Computed values

formula	space group	system	functional	remark	result
Rh₂Ni₃	Immm, No. 71	(001) surface plane, 19.2 Å slab	r2SCAN+rVV10	-	calculated bandgap 0.00 eV
Ta2WMoSe8	P1	Sb substituting for Se (site 7 of 8), 1 in 16	optB88-vdW	doubtful: it includes the strain energy of another functional's geometry	substitution energy E_sub 2.17 eV
V₃Te	Pm3̄n, No. 223	tantalum dopant on a vanadium site (Ta_{V}), 1 in every 24 substituted	r²SCAN	-	substitution energy E_sub 0.60 eV
ordered Li₂S₀.₅Se₀.₅	P4/mmm, No. 123	(101) surface plane, 16.7 Å slab	r²SCAN	doubtful: the cell may not be fully relaxed	E_vac − E_VBM 4.75 eV